First-principles data

According to hybrid DFT (HSE06), Pca2₁ Hf0.5Zr0.5O2 with 18.8% Sb on cation sites, compensated by vacancies on 4.69% of O sites (unstressed, one Hf13Zr13Sb6O61 special quasi-random structure, single-domain, long axis labelled 1, positive 3 along the polarization relative to the fluorite parent phase) (remark: not checked against measurements) has a piezoelectric tensor component e33 of -1.18 C/m2, a piezoelectric tensor component e31 of -2.31 C/m2, a piezoelectric tensor component e32 of -1.52 C/m2, a piezoelectric tensor component e15 of -0.67 C/m2 and a piezoelectric tensor component e24 of 0.30 C/m2.

According to DD-RSH-CAM, germanium-site calcium in GeSi3 (space group P-4m2, No. 115) (ordered phase of the alloy) (remark: this charge state isn't settled) has a nearest-neighbor Ca-Si distance (charge state -2) of 2.81 Å and a distance of the Ca atom from the lattice site, charge -2 of 1.02 Å.

According to LAK ΔSCF on r2SCAN geometries, an O atom (neighbours In at 2.06 Å (which has 5 O), In at 2.08 Å (6 O), In at 2.12 Å (6 O); 2.97 Å from the defect) at an O vacancy holding one H (charge -1; as H on metal; the missing O was bonded to 3 In and 1 Zn; nearest metals Zn at 1.6 Å, In at 2.1 Å, In at 2.2 Å, In at 3.6 Å and In at 3.7 Å) in amorphous 4:1:1 indium-gallium-zinc oxide (remark: not checked against measurements; a learned potential made the glass; it may ionize in a larger cell; metals trap two of the electrons, and in HSE06 such forms are almost never as stable as charge +1; includes a lasting rearrangement of the glass; without the cell's charged background, about 0.2 eV higher per unit of positive charge) has an O 1s core-level binding energy shift relative to the O average in the defect-free film of -0.50 eV.

At the optB88-vdW//rev-vdW-DF2 level, the surface reaction Al(C2H5)3F* + IrF5* ⟶ Al(C2H5)2F* + Ir(C2H5)F5* on the Al/Ir-terminated IrAl(110) slab (remark: the same calculation in rev-vdW-DF2 missed its lab check; a bond is so stretched that an adsorbate may be little more than its pieces; a lower path, on which other bonds change too, may exist; a lower minimum lies just before the saddle; only an estimate, as no saddle converged; further bonds break past the saddle) shows an activation energy Ea (reference: reactants adsorbed separately) of 2.19 eV.